First-principles data

compound & symmetry & case & functional & elastic strain energy [meV atom⁻¹] & mean in-plane stress σ$_∥$ (positive = tensile) [GPa] \\
\hline
Mg2C & Fm-3m & +1.5% biaxial strain in the (001) plane & vdW-DF-cx & 5.113 & 3.869 \\